monoclinic Sn5Ge6C in Cm, neutral antisite Sn on the Ge sublattice (Sn_Ge) (site 5 of 6), 36-atom supercell by optB88-vdW => electronic density of states near the Fermi level (within about 0.4 eV) 0.136 states/eV per atom
rhombohedral CrS2 (chromium disulfide) in R3m by r2SCAN+D3(BJ) => calculated energy gap 0.5 eV
tetragonal Ta4NbMo in P4/mmm by r²SCAN => electronic density of states near the Fermi level (within about 0.4 eV) 1.106 states/eV per atom
orthorhombic PtSnSe in Pca21 by HSE => electron effective mass 0.16 m_0